Simulation summary

Crystal; Space group; Case; Method; Remark; Result
monoclinic hafnium dioxide; P2₁/c, No. 14; vacancy–vacancy complex (V_Hf–V_O), charge -3, spin 1/2, on the O site with 3 Hf at a mean 2.08 Å, about C1 symmetry, nucleus: O with 4 Hf at 2.10 to 2.27 Å, 2.1 Å from the atom with the most spin; PBEsol on HSE06 geometries; the sign means little, as η is near 1; C_Q(¹⁷O) -0.85 MHz
alpha-quartz silicon(IV) oxide; P3₂21, No. 154; arsenic–carbon complex (As_Si–C_O), charge 0, spin 1/2, about C1 symmetry, nucleus: O with 2 Si at 1.60 to 1.61 Å, 2.87 Å from the atom with the most spin; r2SCAN on HSE06 geometries; -; "C_Q(¹⁷O) -4.53 MHz; spin-up minus spin-down electron count in the atom's Voronoi cell 0.021 electrons"
indium gallium zinc oxide; P2/m, No. 10; oxygen self-interstitial (Oᵢ), Ga and Zn ordered in rows, charge +1, spin 1/2, about Cs symmetry, nucleus: O with 1 O at 1.31 Å and 2 In at 2.27 Å, part of the defect, 1.31 Å from the atom with the most spin; r2SCAN on HSE06 geometries; the state is in doubt; "C_Q(¹⁷O) 15.5 MHz; spin-up minus spin-down electron count in the atom's Voronoi cell 0.401 electrons"
monoclinic zirconium oxide; P2₁/c, No. 14; arsenic replacing zirconium (As_Zr), charge -2, spin 1/2, about C1 symmetry, nucleus: O with 3 Zr at 2.05 to 2.16 Å, 2.42 Å from the atom with the most spin; r2SCAN on HSE06 geometries; "this charge is never the stable one; the sign means little, as η is near 1"; C_Q(¹⁷O) 0.59 MHz
sinoite (disilicon dinitride oxide); -; boron replacing silicon (B_Si), charge +1, spin 1, about C1 symmetry, nucleus: O with 1 B at 1.42 Å and 1 Si at 1.64 Å, 2.49 Å from the atom with the most spin; r2SCAN on HSE06 geometries; -; "C_Q(¹⁷O) -6.11 MHz; spin-up minus spin-down electron count in the atom's Voronoi cell 0.097 electrons"
wurtzite ZnO; P63mc; F on O's site next to a vacancy of Zn, charge 0, spin 1/2, about C1 symmetry, nucleus: O with 3 Zn at 1.89 Å, 3.53 Å from the atom with the most spin; r2SCAN on HSE06 geometries; -; "C_Q(¹⁷O) 2.66 MHz; spin-up minus spin-down electron count in the atom's Voronoi cell 0.073 electrons"
alpha-aluminium oxide; R-3c, No. 167; iron replacing aluminum (Fe_Al), charge +1, spin 1, about C1 symmetry, nucleus: O with 3 Al at 1.89 to 2.01 Å and 1 Fe at 1.91 Å, 1.91 Å from the atom with the most spin; r2SCAN on HSE06 geometries; -; "C_Q(¹⁷O) -4.08 MHz; spin-up minus spin-down electron count in the atom's Voronoi cell 0.005 electrons"